Computed values

We ran DFT (LDA) on Y3ScO6 (#146) (-0.5% biaxial strain in the (10-10) plane) and found that its energy relative to the unstrained structure is 0.481 meV per atom and its mean biaxial stress (tension positive) is -1.176 GPa.